| Crystal | Space group | Theory | Shear modulus [GPa] | Young's modulus [GPa] |
|---|---|---|---|---|
| GdPt | I4_1/amd | r2SCAN | 26 | 73 |
| Nb2CN | R3m | r2SCAN | 170.2 | 431 |
| Li3WO3F3 | Cm | r2SCAN+rVV10 | 43 | 111 |
| GdRu2Si2 | I4/mmm | r2SCAN | 86.8 | 220 |